Calculated properties

Formula  Space group  Case  Functional  Remark  Result
GaAs  F$\bar{4}$3m, #216  relaxed [111] tensile loading at a fixed hydrostatic pressure of 8 GPa, with the pressurized crystal as the stress and strain reference  DFT-r2SCAN  -  volume change at 25% tensile strain 18.0 %
Cl-covered Si(001)-2×1, strained by +3.0% in its plane  -  reaction H2(g) + Cl* → H* + HCl(g) (exchange with a surface group; the two bonds swap partners) at a surface Si atom, surface cell area 2.51 nm²  transition-state theory on r²SCAN+rVV10  not checked against measurements  lg(r/s⁻¹) per free surface site, gas → TS, 1 Torr, 400 °C -9.9; lg(r/s⁻¹) per free surface site, gas → TS, 1 Torr, 600 °C -6.6; lg(r/s⁻¹) per free surface site, gas → TS, 1 Torr, 800 °C -4.6; lg(r/s⁻¹) per free surface site, gas → TS, 1 Torr, 1000 °C -3.1
TiN(111) covered by 2/3 ML O + 1/3 ML OH, both on the N sites that continue the bulk lattice  -  O atom (in HO2; bonded to O, and to Ti of the surface) of reacted O2 (turned into HO2 (with H from the slab, on Ti)), adsorption density 1.08 nm⁻²  r²SCAN on r²SCAN+rVV10 geometries  an idealized termination; other products may be lower  Bader charge on O in the ground state -0.51 e; Bader charge on O in the core-hole state, including the charge of the hole -0.41 e; increase in the adsorbate's Bader electron population with the core hole (an overestimate of the charge transfer) 0.94
monoclinic HfO2  P21/c  Si on Hf's site next to Y on Hf's site, charge -1, C1 symmetry, local vibrational mode: the highest of 3, mainly a stretch of O-Si  PBEsol at r²SCAN's lattice  its lab check passed, but had no case like this; the structure may be metastable in r2SCAN  harmonic frequency 895 1/cm